Q: What does binary-encounter-Bethe (BEB) theory on Hartree-Fock orbitals with an ωB97M-V threshold give for gaseous Sn(NH2)2 (name: diamidotin) (remark: not checked against measurements)?
A: The electron-impact ionization rate constant (Maxwellian EEDF, T<sub>e</sub> = 2 eV) is 4.9e-16 m³/s, the electron-impact ionization rate constant (Maxwellian EEDF, T<sub>e</sub> = 3 eV) is 3.3e-15 m³/s, the electron-impact ionization rate constant (Maxwellian EEDF, T<sub>e</sub> = 5 eV) is 1.7e-14 m³/s and the electron-impact ionization rate constant (Maxwellian EEDF, T<sub>e</sub> = 10 eV) is 7.7e-14 m³/s.

Q: What does r2SCAN-D4//ωB97X-D3(BJ) give for the gas-phase dissociative electron attachment e⁻ + LaMeCl2 → LaMeCl + Cl⁻ (remark: not checked against measurements)?
A: The thermochemical threshold at 0 K is 1.68 eV.

Task: estimate the scalar-relativistic LDA result for the isolated neutral V–Pb diatomic system (lowest-energy state found, with respect to the isolated atoms) (remark: not checked against measurements).
Answer: interaction energy ΔE<sub>int</sub> at 0.3 Å 10459.1 eV, interaction energy ΔE<sub>int</sub> at 0.35 Å 6973.3 eV, interaction energy ΔE<sub>int</sub> at 0.4 Å 4763.3 eV, interaction energy ΔE<sub>int</sub> at 0.45 Å 3366.3 eV, interaction energy ΔE<sub>int</sub> at 0.5 Å 2449.3 eV and interaction energy ΔE<sub>int</sub> at 0.6 Å 1353.6 eV

Task: estimate the B3LYP-D4/C-PCM result for the second transition state in the aqueous cleavage of the Y-O bond of Y(OH)F(H2O)-OY(OH)2(H2O) (a cluster model of Y2O3) by H3PO4 (3 further explicit waters, etchant at 1 mol/L, a path on which the metal first binds the new group; at this point: Y-O forms).
Answer: Y–O(leaving group) distance 2.260 Å, imaginary-mode frequency ν<sub>i</sub> (magnitude) 88 1/cm, Y-O distance (forming bond) 2.880 Å and angle between the forming bond and the leaving-group bond 75 degrees

Q: What does DFT-r2SCAN give for wurtzite AlN with Mg on 4.17% of the cation sites and Ta on 2.08% of the cation sites (stress-free, one quasi-random Al45Mg2TaN48 cell, single domain) (remark: not checked against measurements)?
A: The e33 is 1.57 C m⁻², the e31 is -0.58 C m⁻², the e15 is -0.30 C m⁻² and the thin-film piezoelectric stress constant e31,f (clamped) is -1.06 C m⁻².

Q: What does DFT-PBEsol give for a 180° (11-20) domain wall in the R3c phase of LiNbO<sub>3</sub> (Y-wall, c-plane biaxial strain +1%)?
A: The δ<sub>DW</sub> (2ξ of tanh profile) is 2.6 Å.

Task: estimate the scalar-relativistic PBE0 result for the isolated neutral Ru–Rh diatomic system (lowest-energy spin-unrestricted solution found) (remark: unlike r2SCAN's).
Answer: number of unpaired electrons (n<sub>α</sub> − n<sub>β</sub>) at r = 2 Å 3

Q: What does r2SCAN on r2SCAN+rVV10 geometries give for a C atom (in C9H23Al2O2; bonded to 3 H and Al; one of 3 alike) of the adsorbed product of the step O-SiMe3* + [AlMe2(OiPr)]2 → O-Al2Me3(OiPr)2* + SiMe4 (earlier: SiMe3(NMe2) binds at O-H and loses NMe2 as HNMe2) on α-cristobalite SiO<sub>2</sub>(101) with 4.9 Q³ silanols/nm² (adsorption density 0.61 nm⁻²) (remark: the product may have lower forms)?
A: The initial-state Bader charge of C (no core hole) is -0.72 e, the net Bader charge of the core-ionized carbon atom, core-hole charge included is -1.38 e, the gain in QTAIM electron population of the adsorbate due to the core hole (exaggerates the charge transfer) is 0.06 and the highest minus lowest initial-state C 1s core-level shift (CLS) among like atoms is 0.35 eV.

Task: estimate the HSE06-D3(BJ)//r2SCAN+rVV10 result for the etch step (*Ge)GeF3 + H2O(g) → *GeH + GeF3(OH)(g) (H2O breaking the last Ge-Ge back bond; once the site has reacted with 2 HF) on Ge(100)-2×1 with the dangling bond of every dimer atom saturated by one H (simulation cell of 1.28 nm²) (remark: its k-points omit Γ, so the gap may be too wide; may include the relief of strain in an etched pit).
Answer: calculated E<sub>g</sub> (thin slab with surface states, after the step, any gaseous product desorbed) 1.88 eV, top of the slab's occupied states relative to vacuum at the end of the step, with any evolved gas removed -5.14 eV and lowest unoccupied energy level of the slab relative to vacuum after the reaction step and removal of any gaseous product -3.26 eV

Q: What does DFT-PBEsol give for O atoms dispersed at random in the lattice interstices of ZrSi<sub>2</sub> (zirconium disilicide) (Cmcm) (2.9 defects per 100 lattice sites)?
A: The D<sub>calc</sub> is 4.93 g cm⁻³ and the ΔV/V<sub>0</sub> vs. the defect-free crystal with equal site count (uncertainty ≥ 0.5 percentage points) is 2.4 %.

Task: estimate the RPBE at r2SCAN's lattice result for a P substitutional on N (P<sub>N</sub>) in beta-trisilicon tetranitride (C3 geometry, q = +2).
Answer: P-N bond distance at the defect site 1.859 Å

Task: estimate the harmonic transition-state theory on RPBE//rev-vdW-DF2 result for HCOOH* → CHOH* + O* on Cu(111) (remark: the reactant is unbound in this method, so this means little).
Answer: log10 of the forward rate constant in s⁻¹ at 200 °C -11.7, log10 of the forward rate constant in s⁻¹ at 300 °C -7.6 and log10 of the forward rate constant in s⁻¹ at 400 °C -4.7